Computed values

r2SCAN+rVV10 gives K2LiGaSb2 (space group Ibam) a first-neighbor distance r(Ga–Sb) of 2.74 Å, a first-neighbor distance r(Li–Sb) of 2.91 Å and a first-neighbor distance r(K–Sb) of 3.46 Å. r2SCAN+U predicts that Gd6NpO12 (space group R-3) has a magnetic moment per atom of 0.05 Bohr magnetons per atom. r2SCAN+rVV10 predicts that C8H13I2NO (space group P21) has a hole mass along the b-axis of 9.8 m₀ and a hole eff. mass (18° from bc-plane normal) of 18 m₀. DFT (r2SCAN) predicts that Rh5IrZn4 (space group P4/mmm) has a mean atomic volume of 13.4 A^3/atom. DFT (r2SCAN) predicts that RhPt5 (space group P4/mmm) has an electronic density of states N(E_F) with SO coupling of 1.42 per eV per atom and an atomisation energy per atom including spin-orbit effects of 5.18 eV/atom. DFT (r2SCAN) predicts that V8Ga2P (space group C2/m) has a d_NN(V–V) of 2.43 Å, a first-neighbor distance r(V–P) of 2.45 Å and a first-neighbor distance r(V–Ga) of 2.53 Å. DFT (r2SCAN) gives Mg3Ir2Si (space group Fd-3m) a first-neighbor distance r(Ir–Si) of 2.53 Å and a first-neighbor distance r(Mg–Ir) of 2.71 Å. r2SCAN shifted to the HSE06 gap predicts that Bi3O5 (space group P-1) has a refractive index extrapolated to infinite wavelength of 2.38, an ε_inf of 5.64, a real part of the complex refractive index at 589 nm of 2.60, a birefringence in the long-wavelength limit of 0.179, a 589 nm birefringence of 0.433 and a direct absorption edge (α = 1 μm⁻¹) of 2.35 eV.